Calculated properties

At the r²SCAN+rVV10 level, tetragonal Zr3PbO2 (No. 115) (remark: the magnetic order is undecided) shows a net spin moment of 0.03 μB per atom.

At the r²SCAN level, hexagonal Mg3Ba2Cs3I13 (No. 176) shows a theoretical density of 3.90 g cm⁻³, an energy above the convex hull of competing phases of 33 meV/atom and a cohesive energy (E_coh) of 2.94 eV atom⁻¹.